BiSnPd [#216] by r2SCAN+rVV10 -> reflectance (λ = 450 nm) 62 %, reflectance (λ = 550 nm) 66 %, reflectance (λ = 633 nm) 63 %, reflectance (λ = 650 nm) 65 %